Calculations on Ti2V3Tc4 [P-3m1] with r2SCAN yield a compression modulus of 231 GPa. Calculations on Li2RhZn [F-43m] with r2SCAN yield a compression modulus of 81 GPa. With r2SCAN, we obtain for leiteite ZnAs$_{2}$O$_{4}$ a compression modulus of 30 GPa. With r2SCAN+U, we obtain for NiSr$_{2}$O$_{4}$ [I4/mmm] a compression modulus of 114 GPa. With r2SCAN, we obtain for K$_{3}$BP$_{2}$ [P4/mbm] a compression modulus of 19 GPa. With r2SCAN, we obtain for Al$_{9}$Ir$_{3}$Y$_{2}$ [Cmcm] a compression modulus of 141 GPa. Calculations on Mg3Be8Al6Ge2N16 [C2/m] with r2SCAN yield a compression modulus of 185 GPa. Calculations on Ba3B12Se2 [I4/mmm] with r2SCAN yield a compression modulus of 73 GPa. With r2SCAN, we obtain for Ta$_{2}$CsO$_{5}$F [P4$_{1}$2$_{1}$2] a compression modulus of 86 GPa. Calculations on Ni$_{5}$Fe$_{4}$P$_{4}$ [I4/m] with r2SCAN yield a compression modulus of 106 GPa. With r2SCAN, we obtain for Mg$_{2}$B$_{3}$C$_{3}$ [P6$_{3}$/mcm] a compression modulus of 186 GPa. Calculations on Am$_{2}$Sr$_{2}$O$_{5}$ [Cmcm] with r2SCAN yield a compression modulus of 104 GPa. Calculations on Pr2NiO4 [Cmce] with r2SCAN+U yield a compression modulus of 149 GPa. With r2SCAN+rVV10, we obtain for TlSbF$_{6}$ [R-3] a compression modulus of 26 GPa. Calculations on Ir$_{3}$Sc$_{2}$Li$_{3}$ [P4/mmm] with r2SCAN yield a compression modulus of 76 GPa. Calculations on Co7PtAs16O48 [C2/m] with r2SCAN+U yield a compression modulus of 163 GPa. Calculations on Cs$_{2}$SiTe$_{3}$ [C2/m] with r2SCAN yield a compression modulus of 10 GPa. Calculations on Al$_{4}$Cd$_{2}$S$_{7}$ [Fmm2] with r2SCAN+rVV10 yield a compression modulus of 41 GPa. With r2SCAN+rVV10, we obtain for BaSr4O5 [C2/m] a compression modulus of 91 GPa. Calculations on IrRuLaSi$_{2}$ [I-4m2] with PBEsol yield a compression modulus of 153 GPa. Calculations on Hf$_{8}$AuC$_{4}$PBr$_{7}$ [Cm] with r2SCAN yield a compression modulus of 57 GPa. With r2SCAN, we obtain for Be$_{2}$Si [Fm-3m] a compression modulus of 101 GPa. Calculations on Ba$_{2}$NaPI$_{2}$ [P-3m1] with r2SCAN+rVV10 yield a compression modulus of 25 GPa. With r2SCAN, we obtain for GaHg$_{2}$LiS$_{4}$ [Pmn2$_{1}$] a compression modulus of 49 GPa.